First-principles data

optB86b-vdW gives a neutral boron interstitial (B_i) in Ga3 Ge1 Pd4 (R3) (32-site supercell) a mean density of states in a window of roughly ±0.4 eV centred on EF of 0.300 states/eV per atom. r2SCAN+SOC predicts that Ga25 Hf9 In2 (I4/mmm) (distant dopant pair) has a mean density of states in a window of roughly ±0.4 eV centred on EF of 0.253 states/eV per atom. DFT-LDA predicts that a substitutional platinum impurity at the palladium site (PtPd) in Pd1 Tl2 (I4/mcm) (1 out of 8) has a mean density of states in a window of roughly ±0.4 eV centred on EF of 0.433 states/eV per atom. HSE predicts that a neutral gold-on-scandium antisite defect (AuSc) (8-fold site) in Au1 Pt2 Sc3 (P4/mmm) (24-site supercell) has a mean density of states in a window of roughly ±0.4 eV centred on EF of 0.418 states/eV per atom.